First-principles data

When Ta₂AlC MAX phase is calculated with the Boltzmann equation for a metal (r2SCAN, scaled by Ziman's formula, with PBEsol's spin-orbit correction), the r2SCAN Ziman electron-phonon resistivity at 77 K, SOC-corrected where applicable is 2.09 μΩ·cm.
We ran the Boltzmann equation for a metal (r2SCAN, scaled by Ziman's formula, with PBEsol's spin-orbit correction) on AcHgIn (C2/m) and found that its r2SCAN Ziman electron-phonon resistivity at 77 K, SOC-corrected where applicable is 16.47 μΩ·cm.
When CoPd₂Te₂ (Ibam) is calculated with the Boltzmann equation for a metal (r2SCAN, scaled by Ziman's formula, with PBEsol's spin-orbit correction), the r2SCAN Ziman electron-phonon resistivity at 77 K, SOC-corrected where applicable is 4.13 μΩ·cm.
We ran the Boltzmann equation for a metal (r2SCAN, scaled by Ziman's formula, with PBEsol's spin-orbit correction) on TiW₃ (Immm) and found that its r2SCAN Ziman electron-phonon resistivity at 77 K, SOC-corrected where applicable is 1.69 μΩ·cm.
We ran the Boltzmann equation for a metal (r2SCAN, scaled by Ziman's formula, with PBEsol's spin-orbit correction) on Pd₃Te₄ (R3̄m) and found that its r2SCAN Ziman electron-phonon resistivity at 77 K, SOC-corrected where applicable is 5.10 μΩ·cm.
When InSnTe2 (R-3m) is calculated with the Boltzmann equation for a metal (r2SCAN, scaled by Ziman's formula, with PBEsol's spin-orbit correction), the r2SCAN Ziman electron-phonon resistivity at 77 K, SOC-corrected where applicable is 14.20 μΩ·cm.
We ran the Boltzmann equation for a metal (r2SCAN, scaled by Ziman's formula, with PBEsol's spin-orbit correction) on ThAuAl₂ (Cmcm) and found that its r2SCAN Ziman electron-phonon resistivity at 77 K, SOC-corrected where applicable is 5.01 μΩ·cm.
When Rh₄Sn₃As (Pm) is calculated with the Boltzmann equation for a metal (r2SCAN, scaled by Ziman's formula, with PBEsol's spin-orbit correction), the r2SCAN Ziman electron-phonon resistivity at 77 K, SOC-corrected where applicable is 8.10 μΩ·cm.
We ran the Boltzmann equation for a metal (r2SCAN, scaled by Ziman's formula, with PBEsol's spin-orbit correction) on ThTl₃ (Pm3̄m) and found that its r2SCAN Ziman electron-phonon resistivity at 77 K, SOC-corrected where applicable is 5.38 μΩ·cm.
When CaPtP (P-6m2) is calculated with the Boltzmann equation for a metal (r2SCAN, scaled by Ziman's formula, with PBEsol's spin-orbit correction), the r2SCAN Ziman electron-phonon resistivity at 77 K, SOC-corrected where applicable is 4.00 μΩ·cm.
We ran the Boltzmann equation for a metal (r2SCAN, scaled by Ziman's formula, with PBEsol's spin-orbit correction) on ThPd₅Ag₂ (I4/mmm) and found that its r2SCAN Ziman electron-phonon resistivity at 77 K, SOC-corrected where applicable is 3.14 μΩ·cm.
When CaCu₂Au₄ (I4/mmm) is calculated with the Boltzmann equation for a metal (r2SCAN, scaled by Ziman's formula, with PBEsol's spin-orbit correction), the r2SCAN Ziman electron-phonon resistivity at 77 K, SOC-corrected where applicable is 2.76 μΩ·cm.
We ran the Boltzmann equation for a metal (r2SCAN, scaled by Ziman's formula, with PBEsol's spin-orbit correction) on NbTe3 (Cmcm) and found that its r2SCAN Ziman electron-phonon resistivity at 77 K, SOC-corrected where applicable is 12.62 μΩ·cm.
When TiTa2C2 (C2/c) is calculated with the Boltzmann equation for a metal (r2SCAN, scaled by Ziman's formula, with PBEsol's spin-orbit correction), the r2SCAN Ziman electron-phonon resistivity at 77 K, SOC-corrected where applicable is 6.86 μΩ·cm.
We ran the Boltzmann equation for a metal (r2SCAN, scaled by Ziman's formula, with PBEsol's spin-orbit correction) on Pt5Au4 (I4/mmm) and found that its r2SCAN Ziman electron-phonon resistivity at 77 K, SOC-corrected where applicable is 2.43 μΩ·cm.
When SrAuIn₃ (I4mm) is calculated with the Boltzmann equation for a metal (r2SCAN, scaled by Ziman's formula, with PBEsol's spin-orbit correction), the r2SCAN Ziman electron-phonon resistivity at 77 K, SOC-corrected where applicable is 3.66 μΩ·cm.